Task: estimate the LDA + Kubo-Greenwood on PBEsol geometries result for a random distribution of Mo on the Cu sublattice of copper (Cu) [Fm-3m] (5.8 for every 100 sites of the host lattice, starting from ferromagnetic order, stationary atoms, mean over transport directions) (remark: relaxed without spin).
Answer: single-spin-channel residual resistivity ρ0 (spin parallel to the initial magnetisation) 180 μΩ cm and residual resistivity ρ_↓ of the spin channel antiparallel to the initial magnetic moments 180 μΩ cm